Simulation summary

As₂LuSc (101̄3) [No. 186] by DFT (r2SCAN) => specific surface energy 1.25 J/m2
C₈CsTe [No. 2] by DFT (r2SCAN) => magnetization M 0.00 μ_B/atom
Ni2GaSi2 [I4/mmm] by DFT (r2SCAN) => magnetization M 0.00 μ_B/atom
TbGa3 [Pm-3m] by DFT (r2SCAN) => formation energy -0.56 eV atom⁻¹
N₁₂Na₃Ti₈ (101̄1) [No. 164] by DFT (r2SCAN) => specific surface energy 0.91 J/m2
Pt4Cu2ZnAl [P4/mmm], (113) surface by DFT (r2SCAN) => work function 4.93 eV
BrK₂ (0001) [No. 194] by r²SCAN+rVV10 => specific surface energy 0.24 J/m2
LaNi₄Si [No. 65] by DFT-PBEsol => B0 154 GPa